DFT results

Formula & Space group & System & Theory & Remark & Result \\
\hline
GaTaO$_{4}$ & #65 & - & DFT-r2SCAN & without LO-TO splitting & highest phonon wavenumber at q = 0 (without LO–TO splitting) 841 1/cm \\
Ni$_{2}$Cd$_{3}$ & #164 & - & DFT-r2SCAN & - & electronic density of states near the Fermi level (within about 0.2 eV) 0.559 states/eV per atom \\
Ta2Ir & I4/mcm & - & SCAN & - & calculated bandgap energy 0.00 eV \\
Hf$_{2}$O & #58 & - & r2SCAN+SOC & - & V/N 15.2 Å3/atom \\
BaAuSn & #194 & +1.5% equibiaxial strain in (11-20), other strain components zero & HSEsol & - & softest optical mode frequency at q = 0 (negative if unstable) 34.15 1/cm \\
RbCsTl$_{2}$BrCl$_{3}$ & #6 & - & EV93 & doubtful & direction-averaged hole mass m$_{h}$ (harmonic mean) 1.488 mₑ \\
LaPtI & #164 & - & DFT (LDA) & - & calculated bandgap energy 1.05 eV \\
B20 CrGe & #198 & - & MACE-MPA-0 (machine-learned potential) & - & V/N 13.8 Å3/atom \\